Computed values

NiAu4Sn10 (R-3m) by MACE-MPA-0 (machine-learned potential) -> C44 17.15 GPa, Poisson's ratio (Voigt–Reuss–Hill average) 0.419, longitudinal wave speed c_L in a polycrystal 3.099 km/s, shear sound speed (polycrystalline) 1.157 km/s, elastic Debye temperature θ_D 133.3 K
CaIn2Ge2 (P-3m1) by PET-OMat-S (machine-learned potential) -> C44 15.79 GPa, Poisson's ratio (Voigt–Reuss–Hill average) 0.281, longitudinal wave speed c_L in a polycrystal 3.483 km/s, shear sound speed (polycrystalline) 1.923 km/s, elastic Debye temperature θ_D 215.7 K
Ta3Nb4C3N4 (P3m1) by PET-OMat-S (machine-learned potential) -> C44 157.8 GPa, Poisson's ratio (Voigt–Reuss–Hill average) 0.246
chalcopyrite ZnGeP2 by optB88-vdW -> C44 45.63 GPa, Poisson's ratio (Voigt–Reuss–Hill average) 0.253, longitudinal wave speed c_L in a polycrystal 5.676 km/s, shear sound speed (polycrystalline) 3.262 km/s, elastic Debye temperature θ_D 392.0 K; vs measured: Debye temperature 428 K (tetragonal, single crystal)